{"compound": "Cs3ZnF5", "space_group": "I4/mcm", "method": "r2SCAN with spin–orbit coupling", "valence-band spin splitting Δv [meV]": 0.00, "valence-band spin-splitting coefficient α [eV Å]": 0.00, "CB spin splitting [meV]": 0.00, "conduction-band spin-splitting coefficient α [eV Å]": 0.00}
{"compound": "BiP2Sr5", "space_group": "#140", "method": "r2SCAN+rVV10", "mean Bader atomic volume of strontium [Å^3]": 22.3, "mean Bader atomic volume of bismuth [Å^3]": 62.6, "mean Bader atomic volume of phosphorus [Å^3]": 39.0}